{"formula": "one nitrogen atom introduced into the amorphous TiN structure", "case": "mean over cells, at the highest saddle of the easiest endless path", "xc": "DFT-r2SCAN", "remark": "a learned potential made the glass", "d_min(N–host) [Å]": 1.56, "number of nearest neighbors of N": 4}
{"formula": "an extra N atom in amorphous W2C", "case": "mean over cells, at the most stable site", "xc": "DFT-r2SCAN", "remark": "a most stable site has a host atom moved to another place, and a lower one may have been missed; a learned potential made the glass", "d_min(N–host) [Å]": 2.02, "number of nearest neighbors of N": 5}